Simulation summary

PET-MAD, by classical dynamics gives LiZn2ScS4 (#164) (temperature: 1200) an average linear CTE (300–1200 K, MD with a universal MLIP) of 16.9 ppm/°C.